DFT results

When formation of cyclo[C(CHC)CCCHCH]* and H* from cyclo[C(CHCH)CCCHCH]* on the Ru(10-15) facet is calculated with RPBE//rev-vdW-DF2 (remark: not checked against measurements), the ΔE_rxn (species adsorbed separately) is -0.32 eV.
We ran optB88-vdW//r²SCAN+rVV10 on the reaction MoO2Cl2 → MoOCl2* + O* at a full inhibitor layer of CF3COOH (bound by CF3COOH → C2OF3* + O* + ½ H2; 3.9 per nm²) on clean (110) surface of molybdenum (simulation cell cross-section 1.54 nm²) (remark: not checked against measurements) and found that its E(adsorbed products) − E(separated reactants) is -1.38 eV.